Simulation summary

Q: What does DFT-HSE06 give for H interstitial in an amorphous In-Sn mixed oxide (In:Sn = 5:1 by moles of metal) (mean over samples) (remark: a learned potential made the glass; not checked against measurements; the RPA puts such levels lower in energy; some of its traps are shallow in r2SCAN, and may ionise in a larger cell)?
A: The transition level below conduction band (+1/-1, between each charge's most stable site) is -1.10 eV.

Q: What does DD-PBE0 give for chlorine substituting for oxygen in amorphous indium gallium oxide with In:Ga = 1:5 (at an O site originally bonded to Ga at 1.85 Å, Ga at 1.90 Å, Ga at 1.91 Å) (remark: a learned potential made the glass; not checked against measurements; one site in one model; includes a lasting rearrangement of the glass)?
A: The transition level below conduction band (+1/-1) is -0.09 eV.

Q: What does DD-RSH-CAM give for a Ru interstitial (Ru_i) in tetragonal TiBaO3 (remark: the perfect host is probably unstable at 0 K; a lower state may be missing; less sure for a partly filled d or f shell; this method missed its lab check)?
A: The transition level below conduction band (+1/0) is 0.50 eV.

Q: What does HSE06 (relaxed in HSE06) give for a-In-Ga-Zn-O (In:Ga:Zn = 4:1:1) containing an O_i defect (at a site where it rests at charge 0 as a peroxide ion, with O bonded to Zn at 2.08 Å, In at 2.16 Å, and O bonded to In at 2.18 Å, In at 2.31 Å, Zn at 2.36 Å) (remark: a learned potential made the glass; not checked against measurements, and a related check on crystals missed; one site in one model)?
A: The transition level below conduction band (-1/-2) is 1.10 eV and the transition level above valence band (-1/-2) is 1.17 eV.